Simulation summary

[HSE12] Fe4NiPt4 [No. 139], at p = 16 GPa: calculated electronic band gap = 0.00 eV
[HSE06] COV2 [No. 194]: calculated electronic band gap = 0.00 eV
[MS0] In2Al3As3Sb2 [Imm2], +1% biaxial strain in the (001) plane: calculated electronic band gap = 0.74 eV
[HISS] Fe4Ge2IrNi [No. 115]: calculated electronic band gap = 0.00 eV
[HSEsol] CSn4 [I41/amd]: calculated electronic band gap = 0.00 eV
[PBEsol] A-type scandium oxide: calculated electronic band gap = 3.41 eV [experiment: Sc2O3 (cubic, Ia-3): band gap = 6.0 eV]
[HSE06] Al6Sr [No. 123]: calculated electronic band gap = 0.00 eV
[r2SCAN50] Lu6O6S2Se [No. 162]: calculated electronic band gap = 6.34 eV
[HSE06+D3] C10H14O4Pt [No. 2], (001) plane strained biaxially by -2.4%: calculated electronic band gap = 3.53 eV
[r2SCAN0] Ba2O6PbU [No. 225]: calculated electronic band gap = 3.55 eV
[r2SCANh] Cd2Hg3Te5 [No. 119]: calculated electronic band gap = 0.43 eV
[HSE06] Ga2O8PTa [No. 65], at p = 6 GPa: calculated electronic band gap = 3.15 eV
[HSE06] Bi2O2S [Pnnm], +1% biaxial strain in the (100) plane: calculated electronic band gap = 1.69 eV
[HSE06+D3] C6H8P2 [No. 14]: calculated electronic band gap = 2.05 eV
[HSE03] VSnTeS2Se [Cm], on the lattice of NbSnTeS2Se: calculated electronic band gap = 0.00 eV
[DSH] K2ScH5 [P4/mmm], on the lattice of K2AlH5: calculated electronic band gap = 5.03 eV